Simulation summary

Within r2SCAN+rVV10, a surface Ir atom (bonded to 9 Ir, and to Cl of the adsorbate; 1.2 Å below the adsorbate-free surface's top heavy atom; one of 2 alike) beside reacted GaCl3 (split into Cl2Ga (on Ir) and Cl (on Ir)) on Ir(111), with a quarter layer of O in fcc hollows (2×2) (coverage 0.98 per nm²) (remark: other products may be lower) is found to have a lower end of the Ir–Ir bond-length range of 2.70 Å, a max. Ir-Ir bond distance of 2.77 Å and an Ir(surface)-Cl(adsorbate) bond distance of 2.43 Å.